compound; space group; method; bulk modulus B_0 [GPa]
Y2Tl3; P4/m; r²SCAN; 56
Ni2SbTe; P-6m2, No. 187; r2SCAN+rVV10; 119
RbBaMn4As4; P4/mmm, No. 123; r²SCAN; 35
Zr2Pd3Cd; P4/mmm, No. 123; r²SCAN; 126
Ca2NiRh4B4; Fmmm, No. 69; r²SCAN; 163
CrV2Te4; Cm, No. 8; r²SCAN; 56
Mg3TeSe2; Cc, No. 9; r²SCAN; 45
V3Zn; Pm-3n, No. 223; GGA-PBEsol; 182
In6S7; P21/m, No. 11; r²SCAN; 44
Mn3FeS6; R-3; r²SCAN; 55
InZr2Se4; P2/m, No. 10; r²SCAN; 32
Cu2HgSiTe3S; Cm; r2SCAN+rVV10; 60
K2PtTe2; Cmc21, No. 36; r2SCAN+rVV10; 27
YRu2Ge2; I4/mmm; r²SCAN; 147
NiAu2GeO4; P2/c, No. 13; r2SCAN+U; 173
Li8Fe4O11; P1, No. 1; r2SCAN+U+rVV10; 101